{"compound": "gamma-Sr2GeSe4", "system": "biaxially strained by -2.25% in the (001) plane", "method": "DFT-PBEsol", "lowest optical phonon at the zone centre (negative if imaginary) [cm⁻¹]": 38.77, "mean electronic relative permittivity": 6.693, "long-wavelength refractive index (mean over directions)": 2.587}
{"compound": "CrHfN", "space_group": "P4/nmm, No. 129", "method": "DFT-HSE06", "remark": "without LO-TO splitting", "top optical phonon [cm-1]": 575}
{"compound": "Li2SrSnTe4", "space_group": "I-42m", "method": "DFT-PBEsol", "bulk modulus [GPa]": 27}
{"compound": "Rb2Pd3Se4", "space_group": "Fmmm", "method": "DFT-PBEsol", "lowest optical phonon at the zone centre (negative if imaginary) [cm⁻¹]": 53.43}
{"compound": "In4N2PAs", "space_group": "I-4, No. 82", "system": "biaxially strained by +3% in the (001) plane", "method": "DFT-PBEsol", "energy relative to the unstrained cell [meV/atom]": 9.908, "mean in-plane stress, positive in tension [GPa]": 2.510}
{"compound": "RuNi3Mn2Sc2", "space_group": "Fmmm, No. 69", "method": "SevenNet-l3i5 (machine-learned potential)", "energy of formation [eV/atom]": -0.3}
{"compound": "ZrHfGe2O8", "space_group": "I-4m2, No. 119", "method": "PET-MAD-S 1.6 (machine-learned potential)", "bulk modulus [GPa]": 214}
{"compound": "Mg2YSbO6", "space_group": "R-3", "method": "DFT-r2SCAN", "calculated smallest direct gap [eV]": 4.768}
{"compound": "Zn3MgS4", "space_group": "P-43m, No. 215", "system": "biaxially strained by -3% in the (001) plane", "method": "PET-MAD-S 1.6 (machine-learned potential)", "volume [Å³/atom]": 20}
{"compound": "PbSnGe3Si3", "space_group": "Pm, No. 6", "system": "biaxially strained by +1.6% in the (001) plane", "method": "WC", "energy relative to the unstrained cell [meV/atom]": 4.522, "mean in-plane stress, positive in tension [GPa]": 1.873}
{"compound": "CuScSe2", "space_group": "P-421m, No. 113", "method": "DFT-PBEsol", "elastic constant C13 [GPa]": 58.10, "elastic constant C33 [GPa]": 95.11, "elastic constant C44 [GPa]": 44.71, "Poisson's ratio (Hill average)": 0.281, "longitudinal speed of sound in a polycrystal [km/s]": 4.634, "transverse speed of sound in a polycrystal [km/s]": 2.558}
{"compound": "SnPb2MgTe4", "space_group": "P2/m, No. 10", "method": "r²SCAN+rVV10", "volume [Å³/atom]": 32}
{"compound": "AgRbBr2", "space_group": "R-3m, No. 166", "method": "DFT-HSE06", "calculated band gap [eV]": 3.5}
{"compound": "In4ZnP4Se", "space_group": "R3m, No. 160", "method": "DFT-PBEsol", "elastic constant C13 [GPa]": 37.56, "elastic constant C33 [GPa]": 120.2, "elastic constant C44 [GPa]": 26.78, "Poisson's ratio (Hill average)": 0.296, "longitudinal speed of sound in a polycrystal [km/s]": 4.687, "transverse speed of sound in a polycrystal [km/s]": 2.523}
{"compound": "CuCdZn5Se7", "space_group": "R3m", "method": "DFT (LDA)", "density of states within about 0.4 eV of the Fermi level [states/eV per atom]": 0.237}
{"compound": "AlYO3", "space_group": "R-3c, No. 167", "system": "biaxially strained by +2.4% in the (0001) plane", "method": "B3PW91", "calculated smallest direct gap [eV]": 6.748}
{"compound": "L12 Pd3Cr", "method": "DFT-PBEsol", "remark": "not the ground state", "lowest optical phonon at the zone centre (negative if imaginary) [cm⁻¹]": 149.1}
{"compound": "Ru2NbHf3", "space_group": "I-4m2, No. 119", "method": "DFT-r2SCAN", "transverse speed of sound in a polycrystal [km/s]": 2.497, "elastic Debye temperature [K]": 316.8}
{"compound": "LiNa3K2Cs2Te4", "space_group": "Fmm2, No. 42", "method": "DFT-PBEsol", "energy of formation [eV/atom]": -1.0}
{"compound": "SnGe5S2Te4", "space_group": "Cm, No. 8", "method": "DFT-PBEsol", "calculated smallest direct gap [eV]": 0.358}
{"compound": "CuRu2Nb", "space_group": "P4/mmm, No. 123", "method": "DFT-r2SCAN", "volume [Å³/atom]": 14}
{"compound": "Ni2TiZrGe4", "space_group": "P4mm, No. 99", "system": "at 10 GPa", "method": "MACE-MPA-0 (machine-learned potential)", "lowest optical phonon at the zone centre (negative if imaginary) [cm⁻¹]": 97.99}
{"compound": "AgNiHf2", "space_group": "Fm-3m, No. 225", "method": "OFR2", "volume [Å³/atom]": 17}
{"compound": "KRbH2F4", "space_group": "I422", "system": "at 2 GPa", "method": "DFT-r2SCAN", "lattice constant a [Å]": 5.640, "lattice constant c [Å]": 6.836, "density [g/cm³]": 3.094, "mean distance to the nearest neighbour [Å]": 1.542, "shortest distance from H to its first shell of neighbours [Å]": 1.135, "longest distance from H to its first shell of neighbours [Å]": 1.135}